Simulation summary

Crystal  Symmetry  Theory  Remark  Energy of formation [eV/atom]
triclinic InSeS2  P1  LDA  -  -0.34
tetragonal PtCu2Ag  I-4m2  OFR2  doubtful: it includes the strain energy of another functional's geometry  0.00